First-principles data

Na2TeBr3Cl3 [Cm, #8]
functional: r2SCAN+rVV10
hole conductivity effective mass (directional harmonic mean): 2.131 m0

NaMgBO3 [P-1, #2]
functional: GGA-PBEsol
remark: doubtful
hole conductivity effective mass (directional harmonic mean): 3.945 m0

Ca2Li2HfSe5 [C2/m]
functional: r²SCAN
hole conductivity effective mass (directional harmonic mean): 0.435 m0
maximum phonon frequency at Γ (simulation cell): 421.8 cm-1

Sr2AuO2Br [R-3m, #166]
functional: r²SCAN
remark: doubtful
hole conductivity effective mass (directional harmonic mean): 6.385 m0

CuAl2AsSe2 [I-4m2]
functional: GGA-PBEsol
hole conductivity effective mass (directional harmonic mean): 0.306 m0
G_H: 31.42 GPa
Hill-averaged Young's modulus: 82.38 GPa
elastic constant C11: 125.5 GPa
elastic constant C12: 35.69 GPa

BaY2O4 [Fd-3m, #227]
functional: GGA-PBEsol
hole conductivity effective mass (directional harmonic mean): 1.380 m0
G_H: 34.02 GPa
Hill-averaged Young's modulus: 92.72 GPa
elastic constant C11: 139.9 GPa
elastic constant C12: 99.09 GPa
elastic constant C44: 47.88 GPa
lab value: BaY2O4 (orthorhombic, Pnma): Young's modulus = 108 GPa

MgCd2WN4 [I-42m]
functional: GGA-PBEsol
hole conductivity effective mass (directional harmonic mean): 2.892 m0
G_H: 44.53 GPa
Hill-averaged Young's modulus: 119.9 GPa
elastic constant C11: 169.9 GPa
elastic constant C12: 105.0 GPa

BaTaNO2 [P4mm, #99]
functional: SCAN
remark: doubtful
hole conductivity effective mass (directional harmonic mean): 1.415 m0

AsSb3Se3Te3 [Pm, #6]
functional: r2SCAN+rVV10
remark: doubtful: the gap is so narrow that the bands may be inverted
hole conductivity effective mass (directional harmonic mean): 0.241 m0

BaSrSe2O8 [R-3, #148]
functional: r²SCAN
hole conductivity effective mass (directional harmonic mean): 2.824 m0

Ca4PBiBrCl [P2/m, #10]
functional: WC
hole conductivity effective mass (directional harmonic mean): 0.389 m0

Be4Se3O [P-43m, #215]
functional: LDA
hole conductivity effective mass (directional harmonic mean): 0.471 m0

YVS4 [P-1, #2]
functional: LDA
remark: doubtful
hole conductivity effective mass (directional harmonic mean): 1.280 m0

YAgSe2 [P3m1, #156]
functional: TASK
hole conductivity effective mass (directional harmonic mean): 0.839 m0

LuNbS4 [I4_1/a, #88]
functional: GGA-PBEsol
remark: doubtful: two programs disagree under PBEsol
hole conductivity effective mass (directional harmonic mean): 1.133 m0

Ga2Al2AsP2Sb [Cmm2, #35]
functional: GGA-PBEsol
hole conductivity effective mass (directional harmonic mean): 0.185 m0
G_H: 40.64 GPa
Hill-averaged Young's modulus: 102.5 GPa
maximum phonon frequency at Γ (simulation cell): 406.0 cm-1
ΔH_mix relative to Ga2Al2As3Sb (Cmm2) and Ga2Al2P3Sb (Cmm2): 2.833 meV per atom
Poisson's ratio (Hill): 0.261

Cs4H4SeS3 [Cm, #8]
functional: r²SCAN
remark: doubtful
hole conductivity effective mass (directional harmonic mean): 1.268 m0

CsNaAuBi [Ama2, #40]
functional: LDA
hole conductivity effective mass (directional harmonic mean): 0.247 m0

CsKNb2O6 [R3m, #160]
functional: LDA
hole conductivity effective mass (directional harmonic mean): 1.926 m0

NaLiBe2P2 [P-3m1, #164]
functional: optB86b-vdW
hole conductivity effective mass (directional harmonic mean): 0.458 m0

BaSrMgB2S6 [Cm, #8]
functional: TASK
remark: doubtful
hole conductivity effective mass (directional harmonic mean): 0.744 m0

Bi4S3O4 [Amm2, #38]
functional: r²SCAN
remark: doubtful
hole conductivity effective mass (directional harmonic mean): 0.659 m0

K2TeI6 [Fm-3m, #225]
functional: GGA-PBEsol
remark: doubtful
hole conductivity effective mass (directional harmonic mean): 0.735 m0

HfSnGe2O8 [Cmm2, #35]
functional: GGA-PBEsol
hole conductivity effective mass (directional harmonic mean): 1.675 m0
G_H: 109.3 GPa
Hill-averaged Young's modulus: 279.8 GPa
Poisson's ratio (Hill): 0.280
polycrystalline longitudinal elastic wave velocity v_l: 7.019 km s⁻¹